| Crystal | Functional | Remark | Shortest centre–ligand Fe–Cl bond length [angstrom] | r<sub>max</sub>(Fe–Cl), central atom to ligand [angstrom] | IAO atomic charge at the Fe center [e] | q(Fe) of the central atom from Bader analysis [e] | d(M···M), M = central atom [angstrom] |
|---|---|---|---|---|---|---|---|
| gaseous [FeCl3]2 | PBE0-D3(BJ) | a ground state's spin is unsure | 2.122 | 2.318 | 1.49 | 1.57 | 3.178 |